Crystal  Symmetry  Method  Result
C12H10Cl2N4Zn  C2/c, #15  r2SCAN+rVV10  minimum C–H interatomic distance 1.08 angstrom; minimum C–N interatomic distance 1.32 angstrom; smallest carbon–carbon separation d_min 1.36 angstrom; minimum Zn–N interatomic distance 2.00 angstrom; minimum Zn–Cl interatomic distance 2.25 angstrom
Ce6PuCoSn2  Fm-3m, #225  r2SCAN meta-GGA  minimum Ce–Pu interatomic distance 2.46 angstrom; minimum Ce–Co interatomic distance 2.62 angstrom; minimum Ce–Sn interatomic distance 3.59 angstrom
PbS3O10  Pbcn, #60  r2SCAN meta-GGA  minimum S–O interatomic distance 1.43 angstrom; minimum Pb–O interatomic distance 2.52 angstrom
MnSn2TeO8  Cmmm, #65  r2SCAN+U  minimum Te–O interatomic distance 1.92 angstrom; minimum Sn–O interatomic distance 2.03 angstrom; minimum Mn–O interatomic distance 2.05 angstrom
CuGeAs2  I-42d  r2SCAN meta-GGA  minimum Cu–As interatomic distance 2.35 angstrom; minimum Ge–As interatomic distance 2.45 angstrom
MnCu6Al  P-6m2, #187  r2SCAN meta-GGA  smallest copper–copper separation d_min 2.54 angstrom; minimum Cu–Al interatomic distance 2.58 angstrom; minimum Mn–Cu interatomic distance 2.58 angstrom
Ac2CuSnO6  C2/m  r2SCAN meta-GGA  minimum Cu–O interatomic distance 1.99 angstrom; minimum Sn–O interatomic distance 2.03 angstrom; minimum Ac–O interatomic distance 2.47 angstrom
ScCu2Zn10  Fmmm  r2SCAN meta-GGA  smallest copper–copper separation d_min 2.48 angstrom; minimum Cu–Zn interatomic distance 2.48 angstrom; smallest zinc–zinc separation d_min 2.48 angstrom; minimum Sc–Zn interatomic distance 3.00 angstrom
Nb2MoRh9  P4/mmm  r2SCAN meta-GGA  minimum Mo–Rh interatomic distance 2.69 angstrom; smallest rhodium–rhodium separation d_min 2.69 angstrom; minimum Nb–Rh interatomic distance 2.72 angstrom
Mg2InGa9  P4/mmm, #123  r2SCAN meta-GGA  smallest gallium–gallium separation d_min 2.93 angstrom; minimum Mg–Ga interatomic distance 2.93 angstrom; minimum In–Ga interatomic distance 2.95 angstrom
MnPd9Sb2  P4/mmm, #123  r2SCAN meta-GGA  minimum Pd–Sb interatomic distance 2.77 angstrom; minimum Mn–Pd interatomic distance 2.78 angstrom; smallest palladium–palladium separation d_min 2.78 angstrom
BaPdO3  C2/m, #12  r2SCAN meta-GGA  minimum Pd–O interatomic distance 2.00 angstrom; minimum Ba–O interatomic distance 2.54 angstrom